Calculated properties

formula; symmetry; method; density of states within about 0.2 eV of the Fermi level [states/eV per atom]
Mg4Ni3In; P4/mmm; r²SCAN; 0.446